Calculations on ordered NaSi₀.₇₅Ge₀.₂₅ in Pmm2 (biaxially strained by +1% in the (010) plane) with TPSS yield a near-Fermi-level density of states (DOS, window half-width ≈ 0.2 eV) of 0.266 states/eV per atom.
With hybrid DFT (HSE06), we obtain for Mo2RhCu5 in Amm2 (on the lattice of Mo2RhCo5) a near-Fermi-level density of states (DOS, window half-width ≈ 0.2 eV) of 0.450 states/eV per atom.
With DFT-PBEsol, we obtain for the Ba-Pt compound Ba₄Pt in Pm3̄m (biaxially strained by -0.75% in the (001) plane) a near-Fermi-level density of states (DOS, window half-width ≈ 0.2 eV) of 0.756 states/eV per atom, a total energy per atom referenced to zero strain of 0.737 meV atom⁻¹ and an average of the two in-plane principal stresses (tension taken as positive) of -0.334 GPa.
With OFR2, we obtain for AlAsS2 in P2/c a near-Fermi-level density of states (DOS, window half-width ≈ 0.2 eV) of 0.166 states/eV per atom.
Calculations on the V-Ag-Zn compound VAgZn₆ in P4/mmm with DFT (LDA) yield a near-Fermi-level density of states (DOS, window half-width ≈ 0.2 eV) of 0.461 states/eV per atom.
Calculations on ZrTiTe4 in P2/m (+2% uniaxial strain along [001], other dimensions held) with DFT (LDA) yield a near-Fermi-level density of states (DOS, window half-width ≈ 0.2 eV) of 0.391 states/eV per atom, a total energy per atom referenced to zero strain of 3.112 meV atom⁻¹ and a uniaxial stress (+ tensile, − compressive) of 1.805 GPa.
Calculations on Ca2LaIr in Cmcm with DFT-PBEsol yield a near-Fermi-level density of states (DOS, window half-width ≈ 0.2 eV) of 0.598 states/eV per atom.
Calculations on Ag7Ge in Fm-3m (-0.5% biaxial strain in the (001) plane) with DFT (LDA) yield a near-Fermi-level density of states (DOS, window half-width ≈ 0.2 eV) of 0.284 states/eV per atom.
Calculations on the Nb-Co compound NbCo₃ in I4/mmm with WC yield a near-Fermi-level density of states (DOS, window half-width ≈ 0.2 eV) of 1.122 states/eV per atom, a mean magnitude of the group velocity on the Fermi surface of 2.423 10⁵ m/s, a spin polarization around the Fermi energy of -23.89 % and a largest single-site spin moment (m_max) of 0.880 μB.
With DFT (LDA), we obtain for AgCo4 in I4/m (on the lattice of IrCo4) a near-Fermi-level density of states (DOS, window half-width ≈ 0.2 eV) of 0.912 states/eV per atom, a spin polarization around the Fermi energy of -66.63 % and a largest single-site spin moment (m_max) of 1.625 μB.
Calculations on Pb₂SiGe₂ in Cm (+1% uniaxial strain parallel to [100]) with DFT (r2SCAN) (remark: doubtful: the k-mesh, or the interpolation on it, may be too coarse) yield a near-Fermi-level density of states (DOS, window half-width ≈ 0.2 eV) of 0.145 states/eV per atom.
Calculations on the Co-Pt-Ni compound CoPt₄Ni₃ in I4/mmm with TPSS yield a near-Fermi-level density of states (DOS, window half-width ≈ 0.2 eV) of 1.212 states/eV per atom, a spin polarization around the Fermi energy of -60.65 % and a largest single-site spin moment (m_max) of 1.944 μB.
Calculations on hafnium niobium phosphide (HfNb₂P) in Cmcm with BEEF-vdW yield a near-Fermi-level density of states (DOS, window half-width ≈ 0.2 eV) of 0.458 states/eV per atom.
Calculations on the Mg-Ti-Ru compound MgTi₃Ru₄ in R3̄m (lattice fixed to that of MgTi₃Fe₄) with rMS-RPBEl yield a near-Fermi-level density of states (DOS, window half-width ≈ 0.2 eV) of 0.677 states/eV per atom.
Calculations on Rh4LiGaGe2 in P4/mmm with LDA (VWN) yield a near-Fermi-level density of states (DOS, window half-width ≈ 0.2 eV) of 0.431 states/eV per atom.
With DFT-PBEsol, we obtain for the Mn-Fe-Sn compound Mn₂Fe₃Sn₃ in Pmmm a near-Fermi-level density of states (DOS, window half-width ≈ 0.2 eV) of 0.879 states/eV per atom, a spin polarization around the Fermi energy of -19.83 % and a largest single-site spin moment (m_max) of 2.702 μB.
Calculations on TaW4Cr4 in I4/mmm with DFT (r2SCAN) yield a near-Fermi-level density of states (DOS, window half-width ≈ 0.2 eV) of 0.494 states/eV per atom, a G_Hill of 124.1 GPa, a VRH Young's modulus of 324.6 GPa, an elastic stiffness c11 of 487.0 GPa, an elastic stiffness c12 of 179.5 GPa and an elastic stiffness c13 of 179.8 GPa.
With DFT (LDA), we obtain for a two-dimensional crystal of NbSeTe (lattice fixed to that of MoSeTe) a near-Fermi-level density of states (DOS, window half-width ≈ 0.2 eV) of 1.238 states/eV per atom.
With vdW-DF3-opt2, we obtain for InAl4N2As3 in I-4m2 a near-Fermi-level density of states (DOS, window half-width ≈ 0.2 eV) of 0.123 states/eV per atom.
With HSEsol, we obtain for 1T-PdSe2 in P-3m1 (+2% uniaxial strain along [1-100], other dimensions held) a near-Fermi-level density of states (DOS, window half-width ≈ 0.2 eV) of 0.293 states/eV per atom, a mean magnitude of the group velocity on the Fermi surface of 5.535 10⁵ m/s, a total energy per atom referenced to zero strain of 3.928 meV atom⁻¹ and a uniaxial stress (+ tensile, − compressive) of 3.281 GPa.
Calculations on hafnium gallium carbide (Hf₃GaC) in Cmcm with hybrid DFT (HSE06) yield a near-Fermi-level density of states (DOS, window half-width ≈ 0.2 eV) of 0.392 states/eV per atom.
With DFT-PBEsol, we obtain for NiAs-type VS in P6₃/mmc (pressurized to 10 GPa) a near-Fermi-level density of states (DOS, window half-width ≈ 0.2 eV) of 0.646 states/eV per atom and a mean magnitude of the group velocity on the Fermi surface of 4.104 10⁵ m/s.
With r2SCAN+D3(BJ), we obtain for tantalum niobium selenide (TaNbSe) in P4mm a near-Fermi-level density of states (DOS, window half-width ≈ 0.2 eV) of 0.563 states/eV per atom.
Calculations on Ti2AlN in P63/mmc with hybrid DFT (HSE06) yield a near-Fermi-level density of states (DOS, window half-width ≈ 0.2 eV) of 0.359 states/eV per atom.